Computed values

LaIr2B2C in I4/mmm, (112) surface; the study of adsorption in HSE06 (starting from r²SCAN's structures); adsorption energy of H by HSE06 -1.10 eV; adsorption energy of S by HSE06 -2.483 eV; adsorption energy of H less that of S by HSE06 1.38 eV
Nb2S(001) surface in C2/m, no. 12; the study of adsorption in HSE06 (starting from r²SCAN's structures); adsorption energy of H by HSE06 -0.37 eV
Ta4GaB(110) surface in P4/mcc, no. 124; the study of adsorption in HSE06 (starting from r²SCAN's structures); adsorption energy of H by HSE06 -1.091 eV
TiNb4C4(001) surface in I4/m, no. 87; the study of adsorption in HSE06 (starting from r²SCAN's structures); adsorption energy of H by HSE06 -0.817 eV
Ca2Pt8Si in Amm2, (151) surface; the study of adsorption in HSE06 (starting from r²SCAN's structures); adsorption energy of H by HSE06 -0.916 eV; adsorption energy of CO by HSE06 -2.45 eV; adsorption energy of H less that of CO by HSE06 1.53 eV
HfZr3(0001) surface in P6_3/mmc, no. 194; the study of adsorption in HSE06 (starting from r²SCAN's structures); adsorption energy of H by HSE06 -1.27 eV; adsorption energy of OH by HSE06 -2.716 eV; adsorption energy of H less that of OH by HSE06 1.44 eV
HfZrN2(10-14) surface in R-3m, no. 166; the study of adsorption in HSE06 (starting from r²SCAN's structures); adsorption energy of H by HSE06 -0.37 eV; adsorption energy of S by HSE06 -1.47 eV; adsorption energy of H less that of S by HSE06 1.11 eV
Zr4Os2N in Fd-3m, (110) surface; the study of adsorption in HSE06 (starting from r²SCAN's structures) (remark: on one of two sides that nearly tie); adsorption energy of H by HSE06 -1.126 eV
C14 Laves phase KAu2(0001) surface; the study of adsorption in HSE06 (starting from r²SCAN's structures); adsorption energy of H by HSE06 -0.40 eV
ZrMoN(001) surface in P4/nmm, no. 129; the study of adsorption in HSE06 (starting from r²SCAN's structures); adsorption energy of H by HSE06 0.43 eV